We ran hybrid DFT (HSE06) on Hf_Al–Hf_Al in rhombohedral perovskite lanthanum aluminium oxide (remark: the host may rearrange around Hf_Al–Hf_Al(-1)) and found that its M_tot (q = -1) is 1 μB.